MoP4 [C2/c], (110) surface, ending in half a plane of P over P by DFT-r2SCAN → mean in-plane tensile surface stress 1.6 N/m
Nb₃VS₆ (0001) [P6₃22], top layer a half-occupied layer of V, then 3 S by DFT-r2SCAN → mean in-plane tensile surface stress -0.1 N/m
cubic germanium monotelluride (311) [Fm3̄m], top layer a half-occupied layer of Ge, then Te by r²SCAN+rVV10 → mean in-plane tensile surface stress -0.4 N/m
ErNiGa (100) [Pnma], top layer Er, then Ga by DFT-r2SCAN → mean in-plane tensile surface stress 1.1 N/m